Calculated properties

crystal, system, functional, remark, 0 K thermochemical threshold energy [eV]
the gas-phase ion-pair formation e⁻ + SnMe(NMe2) → Sn(NMe2)⁺ + CH3⁻ + e⁻, -, PBE0-D3(BJ)//ωB97X-D3(BJ), not checked against measurements, 8.80
gas-phase dissociative ionization e⁻ + InMeF → InMe + F⁺ + 2 e⁻, -, B2GP-PLYP-D3(BJ)//ωB97X-D3(BJ), not checked against measurements, 20.97
formation of the GeH⁺/Br⁻ ion pair in electron collisions with free GeHBr molecules, -, ωB97M-V//ωB97X-D3(BJ), not checked against measurements, 7.82
the gas-phase dissociative ionization e⁻ + HfF4(C2H4) → HfF3(C2H4) + F⁺ + 2 e⁻, -, B2GP-PLYP-D3(BJ)//ωB97X-D3(BJ), not checked against measurements, 23.50
"dissociative electron ionisation of an isolated ZnCl₂(C₂H₄) molecule into ZnCl(C₂H₄)⁺, atomic chlorine and 2 outgoing electrons", -, CCSD(T)//ωB97X-D3(BJ), not checked against measurements, 11.06
gas-phase ion-pair formation e⁻ + BBr3(thf) → BBr2(thf)⁺ + Br⁻ + e⁻, thf: tetrahydrofuran, PBE0-D3(BJ)//ωB97X-D3(BJ), not checked against measurements, 5.85
formation of the MoHCl₂⁺/H⁻ ion pair in electron collisions with free MoH₂Cl₂ molecules, -, PBE0-D3(BJ)//ωB97X-D3(BJ), not checked against measurements, 10.59
electron-induced loss of a singly charged hydrogen cation from gas-phase AlHF leaving neutral AlF and 2 free electrons, -, ωB97M-V//ωB97X-D3(BJ), not checked against measurements, 14.67
gas-phase dissociative ionization e⁻ + YCl2(NEtMe) → YCl2⁺ + NEtMe + 2 e⁻, -, PBE0-D3(BJ)//ωB97X-D3(BJ), not checked against measurements, 10.23
gas-phase dissociative electron attachment e⁻ + RuMeF → RuF + CH3⁻, -, PBE0-D3(BJ)//ωB97X-D3(BJ), not checked against measurements, 2.60
gas-phase dissociative electron attachment e⁻ + RhCp(CO)(OH2) → RhCp(CO)⁻ + H2O, -, PBE0-D3(BJ)//ωB97X-D3(BJ), not checked against measurements, -0.78
gas-phase dissociative ionization e⁻ + Si(NEt2)(OMe)3 → Si(OMe)3 + NEt2⁺ (rearranged) + 2 e⁻, -, r2SCAN-D4//ωB97X-D3(BJ), not checked against measurements, 9.22
"electron-induced cleavage of a free Ru(C₂H₄)(CO) molecule into neutral Ru(CO), the C₂H₄⁺ fragment ion and 2 outgoing electrons", -, B2GP-PLYP-D3(BJ)//ωB97X-D3(BJ), not checked against measurements; a ground state's spin is unsure, 12.00
gas-phase dissociative ionization e⁻ + PCl2(OSiMe3) → PCl2⁺ + OSiMe3 + 2 e⁻, -, PBE0-D3(BJ)//ωB97X-D3(BJ), not checked against measurements, 12.94
gas-phase dissociative ionization e⁻ + BMe2(SiCl3) → BMe2⁺ + SiCl3 + 2 e⁻, -, r2SCAN-D4//ωB97X-D3(BJ), not checked against measurements, 9.62
gas-phase ion-pair formation e⁻ + ZnCl(dmp) → Zn(dmp)⁺ + Cl⁻ + e⁻, dmp: 3-dimethylaminopropyl, PBE0-D3(BJ)//ωB97X-D3(BJ), not checked against measurements, 6.99